First-principles data

At the r2SCAN+rVV10 level, the reaction Ta-N + HCl → Ta-Cl + H-N of one molecule with one Ta-N bond in glassy Ta3N5 (at one 1.89 Å bond picked for a low transition state, with the attacked Ta bonded to 5 N, and the leaving N to 3 Ta at angles of 93° and 172° to the bond, in the product) (remark: a learned potential made the glass; other bonds change too; the molecule splits at another bond first; the attacked bond doesn't fully break) shows a Bader charge on Ta at the site of attack of 2.56 e, a Bader effective charge of the departing N atom of -1.48 e, a net Bader charge on the reacting molecule's Cl of -0.60 e and a QTAIM charge of the transferred H atom of 0.46 e.